Formula	Symmetry	Method	Remark	Result
beta-BaZrP2O8	-	DFT-r2SCAN	-	total (electronic + ionic) dielectric constant 13.3
CdHg2In3Sb3Se3	Cm	DFT-PBEsol	-	lowest zone-center optical phonon frequency (negative if imaginary) 23.49 cm^-1
Co3Rh	Pm-3m	DFT-r2SCAN	-	atomic volume 11.9 Å³ per atom
AlInO3	P63/mmc	B1WC	-	calculated smallest valence-to-conduction band gap at the same k-point 3.092 eV
Ag2ZnSnS3Te	Cm	MACE-MPA-0+D3(BJ) (machine-learned potential)	without LO-TO splitting	maximum zone-center phonon frequency (no LO-TO splitting) 305 cm^-1
Cu2MgGeSe4	I-4	DFT-r2SCAN	-	orientationally averaged effective hole mass (harmonic average) 0.298 m0
NbTe2Cl2	C2/m	r2SCAN+rVV10	-	calculated bandgap energy 0.30 eV
Ti4CN3	Amm2	DFT-PBEsol	-	longitudinal wave velocity of the polycrystalline aggregate 9.088 km s⁻¹; transverse wave speed c_T in a polycrystalline solid 4.922 km s⁻¹; Debye temperature derived from elastic moduli 765.0 K
ordered Cd0.8Hg0.2S0.2Te0.8	R3m	PET-MAD-S 1.6+D3(BJ) (machine-learned potential)	-	lowest zone-center optical phonon frequency (negative if imaginary) 15.72 cm^-1
Gd6TeO12	R-3	DFT-HSE06	-	atomic volume 14.2 Å³ per atom
RbCdIrBr4Cl2	C2	DFT-HSE06	-	unit cell dimension a 6.710 angstrom; b-axis lattice constant 11.91 angstrom; cell parameter along the c axis 7.553 angstrom; volumetric mass density 4.304 g/cc; mean nearest-neighbour (NN) spacing 2.550 angstrom; lattice parameter β (conventional cell) 93.38 °
LiZrNO	Pmmn	SCAN	doubtful: it includes the strain energy of another functional's geometry	heat of formation -2.38 eV/atom